scheelite-type CaWO$_{4}$, -1% uniaxial deformation along [001] by GGA-PBEsol → frequency of the lowest Γ-point optical mode (negative values denote imaginary frequencies) 78.73 cm-1, one-third of the trace of the high-frequency dielectric tensor 3.952, mean long-wavelength refractive index 1.988, refractive index difference n$_{e}$ − n$_{o}$ 0.019; vs measured: unstrained CaWO4 (scheelite, I41/a): electronic permittivity = 3.65 (in the basal plane), refractive index = 1.918 (at 589 nm), size of the birefringence = 0.017 (at 589 nm)